Calculated properties

According to DFT-PBEsol, WC-type NbN (P-6m2) (+3% biaxial strain in the (0001) plane) has a strain normal to the (0001) plane of -0.986 %.
At the DFT-PBEsol level, rhombohedral InSbNi2O6 (R3) (-1% equibiaxial strain in (0001)) shows a strain normal to the (0001) plane of 1.167 %.
At the DFT (LDA) level, rhombohedral ordered Ta0.75Nb0.25C (R-3m) (+3% equibiaxial strain in (0001)) shows a strain normal to the (0001) plane of -2.286 %.
According to DFT-PBEsol, rhombohedral AgCrS2 (R3m) (-1.5% equibiaxial strain in (0001)) has a strain normal to the (0001) plane of 1.206 %.
At the DFT-PBE level, trigonal Ga2NP (P3m1) (-1.5% equibiaxial strain in (0001)) shows a strain normal to the (0001) plane of 0.691 %.
At the DFT (LDA) level, rhombohedral MgAg (R-3m) (-1.5% equibiaxial strain in (0001)) shows a strain normal to the (0001) plane of 0.826 %.
At the DFT-PBE level, AlB2-type TaB2 (+1.5% equibiaxial strain in (0001)) shows a strain normal to the (0001) plane of -1.379 %.
At the rev-vdW-DF2 level, rhombohedral NiBrI (R3m) (+2% equibiaxial strain in (0001)) shows a strain normal to the (0001) plane of -1.290 %.
At the PBE+D3(BJ) level, 2H-WSe2 (-1% equibiaxial strain in (0001)) shows a strain normal to the (0001) plane of 0.402 %.
According to DFT-PBE, trigonal NbAlN2 (P-3m1) (+1.2% equibiaxial strain in (0001)) has a strain normal to the (0001) plane of -0.363 %.
According to DFT-PBE, Mg3Au (P63/mmc) (-1.6% biaxial strain in the (0001) plane) has a strain normal to the (0001) plane of 0.762 %.
According to DFT-PBE, rhombohedral ordered Mg0.5Zn0.5O (R-3m) (+1% equibiaxial strain in (0001)) has a strain normal to the (0001) plane of -0.575 %.
According to rev-vdW-DF2, trigonal ScGe2SbTe5 (P3m1) (-1% equibiaxial strain in (0001)) has a strain normal to the (0001) plane of 0.775 %.
At the DFT-r2SCAN level, trigonal GeC (P3m1) (-3% equibiaxial strain in (0001)) shows a strain normal to the (0001) plane of 0.686 %.
According to DFT-PBEsol, β-Ge3N4 (P63/m) (-1.5% equibiaxial strain in (0001)) has a strain normal to the (0001) plane of 0.753 %.
At the DFT-PBE level, trigonal CdZn2S3 (P3m1) (-2.4% equibiaxial strain in (0001)) shows a strain normal to the (0001) plane of 1.601 %.
According to PBE+D3(BJ), trigonal MoVS2Se2 (P3m1) (-3% equibiaxial strain in (0001)) has a strain normal to the (0001) plane of 1.416 %.
At the DFT-PBEsol level, trigonal YScGaN3 (P3m1) (-3.6% equibiaxial strain in (0001)) shows a strain normal to the (0001) plane of 1.921 %.
At the PBE+D3(BJ) level, trigonal TaWS2Se2 (P3m1) (-1.5% equibiaxial strain in (0001)) shows a strain normal to the (0001) plane of 0.380 %.
At the DFT-PBE level, rhombohedral ordered Ga0.5Al1.5S3 (R3) (+1.6% equibiaxial strain in (0001)) shows a strain normal to the (0001) plane of -0.933 %.
According to DFT-PBE, brizziite (NaSbO3) (+1.2% equibiaxial strain in (0001)) has a strain normal to the (0001) plane of -0.627 %.
At the DFT-PBE level, hexagonal TaVN2 (P-6) (+2% equibiaxial strain in (0001)) shows a strain normal to the (0001) plane of -0.805 %.
According to PBE+D3(BJ), trigonal In3Ga5Te3Se5 (P3m1) (-3% equibiaxial strain in (0001)) has a strain normal to the (0001) plane of 1.826 %.
According to DFT-r2SCAN, rhombohedral ordered Sc0.8In0.2N (R-3m) (+2% equibiaxial strain in (0001)) has a strain normal to the (0001) plane of -0.893 %.
According to DFT (LDA), rhombohedral Y2Sc3N5 (R-3m) (+0.5% equibiaxial strain in (0001)) has a strain normal to the (0001) plane of -0.259 %.
According to DFT-PBE, LiI (P63mc) (+2.4% biaxial strain in the (0001) plane) has a strain normal to the (0001) plane of -2.097 %.
According to PBE+D3(BJ), hexagonal TaWSe2Te2 (P-6m2) (-0.75% equibiaxial strain in (0001)) has a strain normal to the (0001) plane of 0.550 %.
At the PBE+D3(BJ) level, HfZrTi2S8 (P3m1) (+3% biaxial strain in the (0001) plane) shows a strain normal to the (0001) plane of -1.249 %.
At the DFT-PBE level, rhombohedral InGaPAs (R3m) (+2% equibiaxial strain in (0001)) shows a strain normal to the (0001) plane of -0.932 %.
According to rVV10, trigonal Sc2Ge2Se2S3 (P3m1) (+0.5% equibiaxial strain in (0001)) has a strain normal to the (0001) plane of -0.346 %.
According to DFT-PBE, trigonal CaAl2Si2 (P-3m1) (+1% equibiaxial strain in (0001)) has a strain normal to the (0001) plane of -0.601 %.
According to DFT-r2SCAN, hexagonal TaN (P63/mmc) (-3% equibiaxial strain in (0001)) has a strain normal to the (0001) plane of 1.121 %.